According to HSE06+D3(BJ), monoclinic NaSbOCl4 (space group C2/m) has a cell volume per atom of 21.8 Å3/atom.